1. SiBCN glass (H atomic fraction 8%, model stoichiometry Si28B24N54C8H10), reaction Si-N + H2 → Si-H + H-N of one molecule with one Si-N bond, at one 1.86 Å bond picked for a low transition state, with the attacked Si bonded to 3 N and 1 C, and the leaving N to 3 Si at angles of 107° and 119° to the bond, with the molecule beside it, before it reacts: r2SCAN+rVV10 (remark: the glass is a bond-switching model) distance of the departing nitrogen atom from the attacked silicon atom 1.87 Å, r(Si_attacked–H_mol) for the molecule's attacking atom 2.66 Å, distance between the attacking H of the molecule and the transferred H 0.75 Å, distance of the transferred hydrogen atom from the leaving nitrogen atom 2.56 Å
2. polar orthorhombic HfO2 [#29], N(O) center, charge 0, spin 1/2, on the O site with 3 Hf at a mean 2.10 Å, about C1 symmetry, nucleus: N with 3 Hf at 2.10 to 2.18 Å, part of the defect and with the most spin: DFT-HSE06 (remark: the electron may be partly the host's own) p contribution to the site's PAW-sphere spin magnetisation 0.521 electrons
3. N(CH3)2* + O* -> CH3NCH2* + OH* on Mo (110): r2SCAN+rVV10//rev-vdW-DF2 (remark: the same calculation in rev-vdW-DF2 missed its lab check; a lower path, on which other bonds change too, may exist) E_act vs. separately adsorbed reactants 1.39 eV
4. clean Co(0001) surface, C atom (bonded to H and 2 C, and to Co of the surface; C-C 1.43 to 1.44 Å, C-surface Co 2.39 Å) of intact adsorbed aniline, surface coverage 1.19 nm⁻²: r2SCAN ΔSCF on r2SCAN+rVV10 geometries (remark: not checked against measurements) C 1s XPS chemical shift, vacuum-referenced by adding the adsorbate-free surface's work function, with respect to C bound to H and 2 C in gas-phase aniline (1.39 and 1.39 Å from its heavy neighbours) -0.30 eV, initial-state part of the C 1s shift (relative to C bonded to H and 2 C in gaseous aniline, 1.39 and 1.39 Å from its heavy neighbours, after adding the adsorbate-free surface's work function) 2.70 eV, final-state (screening) part of the C 1s shift (relative to C bonded to H and 2 C in gaseous aniline, 1.39 and 1.39 Å from its heavy neighbours, after adding the adsorbate-free surface's work function) -3.00 eV